Formula & System & Functional & Remark & Energy of the transition state relative to the neutral site alone and a free H atom [eV] & Energy of the final state relative to the neutral site alone and a free H atom [eV] \\
\hline
near-interfacial V_O in an amorphous Al2O3/SiO2 bilayer, both layers amorphous & 0.9 Å into the amorphous SiO2 from interface 1, total charge 0, reaction: Si-Si + a free H atom → Si• + H-Si, or a bridge of H & HISS & one path at one site in one model; not checked against measurements & 0.11 & -0.22 \\